Calculated properties

Crystal	Space group	System	Functional	Remark	Result
NaCl	R3m	-1.5% biaxial strain in the (11-20) plane	PBEsol+D3	-	hole eff. mass (directional harmonic avg.) 2.109 m0
face-centered cubic Ar	-	-	MS-PBEl	doubtful	hole eff. mass (directional harmonic avg.) 3.905 m0
Ag4In4S6TeSe	P1	-	r2SCAN	-	hole eff. mass (directional harmonic avg.) 0.315 m0
CTe2	#60	under an applied pressure of 1 GPa	r2SCAN+D3(BJ)	doubtful	hole eff. mass (directional harmonic avg.) 0.274 m0
C6H6BFO2	#14	biaxial ε∥ = +2%, (010) plane	rVV10	doubtful: two programs disagree under rVV10	hole eff. mass (directional harmonic avg.) 3.885 m0
MoMnF5	#15	-	PBEsol	-	hole eff. mass (directional harmonic avg.) 3.271 m0; highest spin magnetic moment among all atomic sites 4.395 Bohr magnetons
C6H18Cr2N12	#148	+1.6% uniaxial strain parallel to [1-100]	HSE06	doubtful	hole eff. mass (directional harmonic avg.) 6.432 m0
SeO2	#26	biaxial ε∥ = -1%, (010) plane	r2SCAN+D3(BJ)	-	hole eff. mass (directional harmonic avg.) 2.404 m0; 50th-percentile optical transition energy 7.259 eV; strain energy Es 1.011 meV per atom; average of the two in-plane principal stresses (tension taken as positive) -0.853 GPa
CdZn4Se3Te2	Cm	+1.6% biaxial strain in the (001) plane	HSE06	doubtful	hole eff. mass (directional harmonic avg.) 0.297 m0
C10H4Br2N4S4	P21/c	-	LDA	-	hole eff. mass (directional harmonic avg.) 1.107 m0
CsBe4As3	P4/mmm	+1.5% uniaxial strain along [001]	PBEsol	-	hole eff. mass (directional harmonic avg.) 0.247 m0; strain energy Es 0.846 meV per atom; uniaxial stress (tension positive) 1.008 GPa
LiAlS2	#160	-	r2SCAN	-	hole eff. mass (directional harmonic avg.) 0.734 m0; 50th-percentile optical transition energy 7.431 eV
BaLi2GeSSe3	#1	-	r2SCAN	-	hole eff. mass (directional harmonic avg.) 0.824 m0
C6H5IN2	#2	-	rVV10	doubtful	hole eff. mass (directional harmonic avg.) 2.878 m0
SiGe5N8	#6	[001], [010] shear strain component = +1.8%	PBEsol	doubtful: two programs disagree under PBEsol	hole eff. mass (directional harmonic avg.) 7.081 m0
BaIn2O4	#11	(100)-plane biaxial strain: +1.6%, cell clamped out of plane	r2SCAN	doubtful	hole eff. mass (directional harmonic avg.) 1.778 m0
ScN	P42/mnm	on the lattice of GaN	PBEsol	-	hole eff. mass (directional harmonic avg.) 1.451 m0
Hf2SnSiO8	#35	-	mBJ	-	hole eff. mass (directional harmonic avg.) 2.362 m0
CaGeTe2	#123	-	LDA	-	hole eff. mass (directional harmonic avg.) 0.131 m0
CsAgS3	#15	(001)-plane biaxial strain: +2%, cell clamped out of plane	r2SCAN	doubtful	hole eff. mass (directional harmonic avg.) 2.182 m0
Mg2In2O5	#194	-	WC	doubtful	hole eff. mass (directional harmonic avg.) 3.609 m0
HfGa2F8	#12	-	PBEsol	-	hole eff. mass (directional harmonic avg.) 1.551 m0; Voigt–Reuss–Hill shear modulus 20.98 GPa; E_Hill 55.20 GPa; VRH Poisson's ratio 0.316; polycrystalline longitudinal sound velocity 3.961 km/s
K2Li2HfSe4	#12	-	HSE06	doubtful	hole eff. mass (directional harmonic avg.) 0.560 m0
CsK2TlCl4	P2/m	-	PBEsol	-	hole eff. mass (directional harmonic avg.) 1.747 m0; Voigt–Reuss–Hill shear modulus 8.44 GPa; E_Hill 21.96 GPa; 50th-percentile optical transition energy 8.626 eV; VRH Poisson's ratio 0.301